DFT results

compound & symmetry & case & theory & remark & A_iso(¹⁷⁷Hf) [MHz] & ¹⁷⁷Hf dipolar HFC A_dip (A∥ = A_iso + 2A_dip) [MHz] \\
\hline
monoclinic HfO2 & P21/c & S on O's site next to W on Hf's site, charge -1, spin 3/2, on the O site with 3 Hf at a mean 2.08 Å, about C1 symmetry, nucleus: Hf with 7 O at 2.05 to 2.31 Å, 3.13 Å from the atom with the most spin & r²SCAN on HSE06 geometries & hardly checked against measurements for such a metal; the isotropic part lacks core polarization & 5.42 & -0.14 \\